C₆H₁₀Br₂Cl₂CuN₈ (P2₁/c) was studied in r2SCAN+rVV10 shifted to the HSE06 gap, where its refractive index at 589 nm for light polarized at 34° to a equals 1.81, its 589 nm refractive index for polarization 36° off the c-axis equals 1.90 and its refractive index for 589 nm light polarised parallel to the b-axis equals 1.93.

Within r2SCAN+rVV10 shifted to the HSE06 gap, K₂ThCl₈ (C2/m) is found to have a refractive index for 589 nm light polarised parallel to the b-axis of 1.60, a refractive index at 589 nm for light polarized at 20° to a of 1.61 and a 589 nm refractive index for polarization 45° off the c-axis of 1.86.